a-HfO$_{2}$ with an OH site density of 6.7 sites/nm², reaction O-[C4H12NSi]* + Hf(OtBu)4 → O-Hf(OtBu)3* + [C4H12NSi]OtBu (Hf(OtBu)4 = tetrakis(tert-butoxo)hafnium) at a full inhibitor layer of bis(dimethylamino)dimethylsilane (bound by SiMe2(NMe2)2 + H* → SiC4H12N* + C2H7N; 1.7 per nm²), 1.19 nm² cell, gas at 10 Pa | transition-state theory on optB88-vdW//r2SCAN+rVV10 (remark: not checked against measurements; crowded by its periodic images; from a constrained structure, not a true saddle; one patch of a glass that a learned potential made; the separated products may be too high; with estimated vibrations) | base-10 logarithm of the per-site net rate in s⁻¹ at 150 °C, assuming no competing reactions -17.8 | base-10 logarithm of the per-site net rate in s⁻¹ at 250 °C, assuming no competing reactions -14.7 | base-10 logarithm of the per-site net rate in s⁻¹ at 350 °C, assuming no competing reactions -13.0